With DFT (PBEsol), we obtain for Cu_5 cluster on α-cristobalite SiO2(101) with 4.9 single silanols per nm² (best structure from the search, no reaction with the substrate) (remark: the same calculation in r2SCAN+rVV10 missed its lab check; may include a change of the surface itself; the intact adatom is only metastable; the flat form isn't level) an energy released per atom when isolated adatoms aggregate into the cluster (positive if exothermic) of 1.54 eV and an adatom detachment energy (one atom, final state an isolated adatom) of 1.83 eV.
Calculations on an adsorbed iron cluster of 4 atoms on clean NiAl(110) (best structure from the search, no reaction with the substrate) with r²SCAN+rVV10 (remark: this method missed its lab check) yield an energy released per atom when isolated adatoms aggregate into the cluster (positive if exothermic) of 0.23 eV, an adatom detachment energy (one atom, final state an isolated adatom) of 0.37 eV, an energy per metal atom referenced to the bulk phase of the metal of 1.11 eV, an Eb/n relative to isolated gas-phase atoms (positive = bound) of 3.78 eV and an E_2 + E_2 − EN (adsorbed clusters, N the total number of atoms) of 0.71 eV.
Calculations on Pt_2 on clean rutile TiO2(110) (best structure from the search, no reaction with the substrate) with DFT (PBEsol) (remark: the same calculation in r2SCAN+rVV10 missed its lab check; depends on the slab's thickness) yield an energy released per atom when isolated adatoms aggregate into the cluster (positive if exothermic) of 0.84 eV, an adatom detachment energy (one atom, final state an isolated adatom) of 1.69 eV and an energy per metal atom referenced to the bulk phase of the metal of 2.86 eV.
With r²SCAN+rVV10, we obtain for a 5-atom Ni cluster on bare TaC(100) (lowest form found, unreacted with the surface) (remark: this method missed its lab check) an energy released per atom when isolated adatoms aggregate into the cluster (positive if exothermic) of 0.78 eV, an adatom detachment energy (one atom, final state an isolated adatom) of 0.68 eV, an energy per metal atom referenced to the bulk phase of the metal of 0.67 eV, an Eb/n relative to isolated gas-phase atoms (positive = bound) of 4.18 eV and an E_3 + E_2 − EN (adsorbed clusters, N the total number of atoms) of 0.77 eV.
With r²SCAN+rVV10, we obtain for 2-atom Fe cluster on the clean buckled-dimer Ge(100)-p(2×2) surface (putative global minimum, including any reaction with the surface) (remark: this method missed its lab check; may include a change of the surface itself; an atom lies within the surface; includes the cost of raising sunken adatoms to the surface; it reacts with the surface, and a lower structure may well be missing) an energy released per atom when isolated adatoms aggregate into the cluster (positive if exothermic) of -0.34 eV.
Calculations on Bi_6/β-Si3N4(0001) (bare surface) (best structure from the search, no reaction with the substrate) with rev-vdW-DF2 (remark: the same calculation in r2SCAN+rVV10 missed its lab check; a larger cell may hold a lower, longer shape; the surface is metastable, as it has a lower form) yield an energy released per atom when isolated adatoms aggregate into the cluster (positive if exothermic) of 0.75 eV, an adatom detachment energy (one atom, final state an isolated adatom) of 1.40 eV, an Eb/n relative to isolated gas-phase atoms (positive = bound) of 3.80 eV, an E_4 + E_2 − EN (adsorbed clusters, N the total number of atoms) of 0.36 eV and an E_3 + E_3 − EN (adsorbed clusters, N the total number of atoms) of 0.25 eV.
Calculations on Au_6 on OH-covered monoclinic HfO2(-111) (terminal OH: 2.3 nm⁻², bridging OH: 2.3 nm⁻²) (best structure from the search, no reaction with the substrate) with DFT (PBEsol) (remark: the same calculation in r2SCAN+rVV10 missed its lab check; rests on an intact structure that is metastable against reacting with the surface) yield an energy released per atom when isolated adatoms aggregate into the cluster (positive if exothermic) of 1.58 eV, an adatom detachment energy (one atom, final state an isolated adatom) of 2.18 eV, an energy per metal atom referenced to the bulk phase of the metal of 1.13 eV, an Eb/n relative to isolated gas-phase atoms (positive = bound) of 2.60 eV, an E_4 + E_2 − EN (adsorbed clusters, N the total number of atoms) of 0.50 eV and an E_3 + E_3 − EN (adsorbed clusters, N the total number of atoms) of 2.41 eV.